## tetragonal Al4Mo11Nb [No. 121], neutral Mo vacancy (V_Mo) (site 3 of 3), 32-atom cell, from the pure elements
PET-OMAD-S (machine-learned potential) results
defect formation energy: 3.40 eV

## monoclinic BiMg2Na3O6 [No. 12], neutral Bi-on-Mg antisite (Bi_Mg), 36-atom cell, from the pure elements
DFT-r2SCAN results
defect formation energy: 5.88 eV